Calculated properties

Formula, Symmetry, Case, Theory, Remark, "Energy above the r2SCAN ground-state configuration (O coordinated by 2 Al and 2 Ni, ZPE not included) [eV]"
AlNi, "Pm-3m, #221", "oxygen interstitial (O_i), another low-energy site, O with 2 Al and 4 Ni neighbors, 1.43 Å from the nearest ideal Al lattice position", RPBE on rescaled r²SCAN geometries, not checked against measurements, 0.06